Calculated properties

1. Fe2Co7Al6 (R-3m): DFT-r2SCAN heat of formation -0.4 eV/atom
2. orthorhombic F<sub>6</sub>NO<sub>2</sub>P (Cmmm): HSE06+D3 heat of formation -1.9 eV/atom
3. tetragonal Cs<sub>2</sub>Ge<sub>15</sub>Ni<sub>33</sub> (P4/mmm): r2SCAN+rVV10 heat of formation -0.2 eV/atom
4. LaPdSe (P63/mmc): DFT-PBEsol heat of formation -1.3 eV/atom
5. orthorhombic LaNiO<sub>3</sub> (Pnma): DFT-r2SCAN heat of formation -2.5 eV/atom
6. rhombohedral CaHgO<sub>2</sub> (R-3m): r2SCAN+rVV10 heat of formation -2.0 eV/atom
7. tetragonal GeO<sub>12</sub>Sr<sub>4</sub>Ti<sub>3</sub> (P4/m): DFT-r2SCAN heat of formation -3.2 eV/atom
8. 3R β-In<sub>2</sub>Se<sub>3</sub>: r2SCAN+rVV10 heat of formation -0.7 eV/atom; vs experiment: In2Se3 (hexagonal): formation enthalpy -343 kJ/mol
9. Cd16Zn16OTe31 (Cmm2): DFT-r2SCAN heat of formation -0.6 eV/atom
10. CoRhGe2 (C2/m): DFT-r2SCAN heat of formation -0.3 eV/atom
11. monoclinic Cu<sub>12</sub>Ge<sub>5</sub>PbS<sub>24</sub>Zn<sub>6</sub> (C2): r2SCANh heat of formation -0.5 eV/atom
12. trigonal As<sub>2</sub>O<sub>6</sub>Pb (P-31m): DFT-r2SCAN heat of formation -1.4 eV/atom